Simulation summary

compound  symmetry  case  method  remark  result  lab value
cubic Mo6CoAg  Pm-3  neutral Ag on the Co site (AgCo), supercell size: 32 atoms  HSE  doubtful  net spin moment of the cell 8.568 μB; largest spin moment on one atom 2.280 μB  -
rhombohedral AuSn2Bi  R3m  (11-20) face, 4.3 Å thick film  GGA-PBEsol  doubtful  density of states within about 0.2 eV of the Fermi level 0.544 states/eV per atom  -
τ-manganese aluminum  P4/mmm  -  r²SCAN  -  lattice constant a 2.721 Å; lattice constant c 3.623 Å  a = 2.77, c = 3.54 Å (τ, tetragonally distorted CsCl type)
tetragonal CaPd2In7  I4/mmm  neutral Ca on the Pd site (CaPd), supercell size: 30 atoms  vdW-DF-cx  -  density of states within about 0.4 eV of the Fermi level 0.392 states/eV per atom  -